Computed values

Crystal  Space group  System  Method  Frequency ω at which the normalized cumulative κ_L reaches 50% [cm^-1]  Frequency ω at which the normalized cumulative κ_L reaches 90% [cm^-1]
CuAlCr4S8 (copper aluminum chromium sulfide)  F-43m, No. 216  at a temperature of 600 K  r²SCAN  47  116
BaNbF7 (barium niobium fluoride)  P2_1/m, No. 11  at a temperature of 300 K  r²SCAN  55  465
YAg2ScO4 (yttrium silver scandium oxide)  P-3m1, No. 164  at a temperature of 600 K  r²SCAN  80  252
open-framework Si (Si24)  Cmcm  at 300 K  r²SCAN  85  199
GaBa2AsO  P2_1/m, No. 11  at a temperature of 300 K  r2SCAN+rVV10  39  109
Gd11Y5O24  C2  at 300 K  r²SCAN  49  97
NbAl3Ca3Si2O14  P321, No. 150  at a temperature of 300 K  r²SCAN  124  465
CsSb2S4  P-1, No. 2  at a temperature of 300 K  r2SCAN+rVV10  26  88
Sr7Os4O19 (strontium osmium oxide)  C2/m, No. 12  at a temperature of 600 K  r²SCAN  51  233
pyrochlore lanthanum hafnate  -  at a temperature of 300 K  r²SCAN  53  256
Ca3LaP3 (calcium lanthanum phosphide)  P2_13, No. 198  at a temperature of 600 K  r²SCAN  53  191
downeyite (selenium dioxide)  -  at a temperature of 300 K  r2SCAN+rVV10  54  531
silver indium sulfide  R-3m, No. 166  at a temperature of 300 K  r²SCAN  59  155
Ca4PdO6 (calcium palladium oxide)  R-3c, No. 167  at a temperature of 600 K  r²SCAN  85  299
β-tellurium monoiodide  -  at a temperature of 300 K  r2SCAN+rVV10  34  127
TlCuHfS3 (thallium copper hafnium sulfide)  Cmcm, No. 63  at a temperature of 300 K  r²SCAN  80  196
half-Heusler BiRhZr  -  at a temperature of 300 K  r²SCAN  54  97
BaSr2S3  P-3m1  at 600 K  r2SCAN+rVV10  50  122
SrNb2O4 (strontium niobium oxide)  Pbcm, No. 57  at a temperature of 300 K  r²SCAN  146  289
TiSrTeO6  P-31c, No. 163  at a temperature of 300 K  r²SCAN  63  179
Ba3Sr4O7 (barium strontium oxide)  Immm, No. 71  at a temperature of 300 K  r²SCAN  54  236
BaUO4  Pbcm  at 300 K  r²SCAN  52  383
gallium(II) sulfide  R-3m, No. 166  at a temperature of 300 K  r2SCAN+rVV10  69  138
PdNaPS4  I4/mcm, No. 140  at a temperature of 300 K  r²SCAN  55  254